| Crystal | Symmetry | Case | Method | Remark | Result |
|---|---|---|---|---|---|
| wurtzite GaN with 8.33% B on the cation sublattice | - | σ = 0, monodomain, single SQS configuration, Ga<sub>44</sub>B<sub>4</sub>N<sub>48</sub> | DFT-LDA | not checked against measurements | elastic constant C11 388 GPa; elastic constant C12 142 GPa; elastic constant C13 105 GPa; elastic constant C33 426 GPa; elastic constant C44 104 GPa |
| gas-phase reaction AlCl3(py) → AlCl3 + pyridine | - | py: pyridine | a collision-limit estimate on PBE0-D3(BJ) | not checked against measurements | log10 of an upper bound on the high-pressure rate constant in s⁻¹ (200 °C) -1.0; log10 of an upper bound on the high-pressure rate constant in s⁻¹ (300 °C) 2.4; log10 of an upper bound on the high-pressure rate constant in s⁻¹ (400 °C) 4.7 |
| SiH2(NEt2)2 adsorbed on Si(100)-(2×1), with one OH and one H on each dimer, and every OH on the same side of the row | - | associative (non-dissociative) adsorption at 0.42 nm⁻² | ωB97M-V//r2SCAN+rVV10 | not checked against measurements | adsorption energy (negative if bound) -0.84 eV |
| orthorhombic disilicon dinitride oxide (Si<sub>2</sub>N<sub>2</sub>O) | Cmc2<sub>1</sub>, No. 36 | oxygen–silicon divacancy (Va<sub>O</sub>–Va<sub>Si</sub>), charge -1, spin 1/2, about C1 symmetry, nucleus: Si with 1 O at 1.64 Å and 3 N at 1.69 to 1.76 Å, 1.69 Å from the atom with the most spin | HSE06 hybrid DFT | the isotropic part lacks core polarization | principal ²⁹Si hyperfine value (smallest in size) 28.1 MHz; principal ²⁹Si hyperfine value (middle in size) 34.7 MHz; principal ²⁹Si hyperfine value (largest in size) 35.4 MHz |
| hexagonal titanium diboride (TiB<sub>2</sub>) | P6/mmm, No. 191 | Al in solid solution, rich limits from the elemental reference phases or the onset of spontaneous vacancy formation, neglecting secondary compound phases | optB86b-vdW on r2SCAN geometries | the same calculation in r2SCAN missed its lab check; may not be converged with the cell's size; this route is in doubt | equilibrium activation energy of diffusion by Ti vacancies, from its most stable site (Ti-rich) 11.21 eV; equilibrium activation energy of diffusion by Ti vacancies, from its most stable site (B-rich) 7.46 eV |
| the gas-phase reaction ReCp(CO)2(OH2) → ReCp(CO)2 + H2O | - | - | ωB97M-V//PBE0-D3(BJ) | not checked against measurements | bond dissociation enthalpy at 298 K 98.8 kJ/mol; Gibbs energy of reaction at 298 K and 1 bar 57 kJ/mol; Gibbs energy of reaction at 500 K and 1 bar 28 kJ/mol; Gibbs energy of reaction at 700 K and 1 bar 0.0 kJ/mol |
| ion-pair production in the gas phase (e + WCl<sub>2</sub>(NH<sub>2</sub>) → WCl<sub>2</sub>⁺ + NH<sub>2</sub>⁻ + e) | - | - | CCSD(T)//ωB97X-D3(BJ) | not checked against measurements | thermochemical threshold energy at 0 K 11.50 eV |
| tetragonal diplatinum silicide (Pt<sub>2</sub>Si) | I4/mmm, No. 139 | (101) surface, outer planes as cut: Si/Pt/Pt/Si at depths of 0.0/0.8/2.5/3.3 Å, axes: 4.0 × 4.0 × 6.0 Å | rev-vdW-DF2 | not checked against measurements | surface energy (at mid-range chemical potentials) 1.9 J/m2; surface energy (Si-poor limit) 2.3 J/m2; surface energy (Si-rich limit) 1.5 J/m2 |
| Ce-doped t-Hf<sub>0.5</sub>Zr<sub>0.5</sub>O<sub>2</sub> (P42/nmc, 6.25% Ce on cation sites) | - | σ = 0, single SQS configuration, Hf<sub>15</sub>Zr<sub>15</sub>Ce<sub>2</sub>O<sub>64</sub> | DFT-LDA | the same calculation in r2SCAN+rVV10 missed its lab check; functionals disagree widely | mean static permittivity (at fixed strain) 43.9; lowest principal static permittivity (at fixed strain) 21.3; middle principal static permittivity (at fixed strain) 51.6; highest principal static permittivity (at fixed strain) 58.7 |
| cubic boron nitride (BN) | F-43m, No. 216 | under (111)[11-2] shear, all other stress components relaxed | DFT (PBEsol) | - | true shear stress (at 1.4% shear strain) 4.73 GPa; true shear stress (at 3.5% shear strain) 11.5 GPa; true shear stress (at 7% shear strain) 22.0 GPa; true shear stress (at 10.5% shear strain) 31.3 GPa; true shear stress (at 14% shear strain) 39.5 GPa; true shear stress (at 17.5% shear strain) 46.6 GPa |
| an adlayer of atomic H on Ru(10-15) | - | 1.35 nm² cell | optB88-vdW//rev-vdW-DF2 | - | mean formation energy per adsorbate (0.7 per nm², against H2(g)) -0.56 eV; mean formation energy per adsorbate (3.0 per nm², against H2(g)) -0.60 eV; mean formation energy per adsorbate (5.9 per nm², against H2(g)) -0.57 eV; mean formation energy per adsorbate (8.9 per nm², against H2(g)) -0.52 eV; mean formation energy per adsorbate (11.8 per nm², against H2(g)) -0.49 eV; mean formation energy per adsorbate (14.8 per nm², against H2(g)) -0.47 eV |
| bcc tantalum | - | N<sub>i</sub> migration, path: the lowest for long-range travel | DFT (PBEsol) | this method missed its lab check | migration volume (positive if pressure raises the barrier) 2.4 Å³; slope of the migration barrier with tensile biaxial strain in the (110) plane (minimum over orientations) -45 meV/%; slope of the migration barrier with tensile biaxial strain in the (110) plane (maximum over orientations) 2 meV/%; slope of the migration barrier with tensile strain under uniaxial stress along [100] (minimum over orientations) -29 meV/%; slope of the migration barrier with tensile strain under uniaxial stress along [100] (maximum over orientations) 34 meV/% |